{"compound": "RuPt₂Al₄(10-11) slab", "space_group": "R-3m, #166", "system": "10.8 Å film", "method": "r2SCAN+rVV10", "calculated band gap [eV]": 0.00}
{"compound": "Mn2Ga2Sn", "system": "(0001) film, about 15 Å thick (on the ordered crystal's own axes)", "method": "PBEsol", "calculated band gap [eV]": 0.00}
{"compound": "Ba₃Pd₂Cu₂", "space_group": "C2/m, #12", "method": "HISS", "calculated band gap [eV]": 0.00}
{"compound": "Y₂Cu₂O₅(010) slab", "space_group": "C2/m, #12", "system": "3.9 Å film", "method": "r2SCAN+rVV10+SOC", "calculated band gap [eV]": 0.25}
{"compound": "KC₂N₅H₄O₆", "space_group": "P1, #1", "method": "HSE06+D3", "calculated band gap [eV]": 4.00}
{"compound": "ordered In₀.₅Al₀.₅P₀.₂₅Sb₀.₇₅(010) slab", "space_group": "Cm, #8", "system": "10.9 Å film", "method": "BEEF-vdW", "calculated band gap [eV]": 0.87}
{"compound": "BaIrIn2", "space_group": "Cmcm", "method": "HSE03+SOC", "calculated band gap [eV]": 0.00}
{"compound": "AgCuIn₂Se₂Te₂", "space_group": "C2, #5", "method": "r2SCAN+D4", "calculated band gap [eV]": 0.28}
{"compound": "SrGeF6", "space_group": "P312", "method": "RS-DDH", "calculated band gap [eV]": 11.96}
{"compound": "In2GaP2Sb", "space_group": "Imm2", "system": "(010) surface, 18.8 Å film", "method": "HSE06", "calculated band gap [eV]": 1.26}
{"compound": "Zr3NbPd2", "system": "(110) film, about 10 Å thick ({110} on the underlying cubic axes), with Pt for the outermost Pd", "method": "MS-B86bl", "calculated band gap [eV]": 0.00}
{"compound": "Y₅AuCu₄", "space_group": "P4/mmm, #123", "method": "r²SCAN", "calculated band gap [eV]": 0.00}